{"formula": "tetragonal Cs4PdSn4", "sg": "P4_2/nmc", "xc": "GGA-PBE", "magnetic moment [μB per atom]": 0.0}
{"formula": "Li2HfN2", "sg": "P-3m1", "xc": "r²SCAN", "magnetic moment [μB per atom]": 0.0}